Calculated properties

At the PBEsol level, hexagonal Sc3PtRh2Ga3 (space group P-62m) shows a bulk modulus of 134 GPa.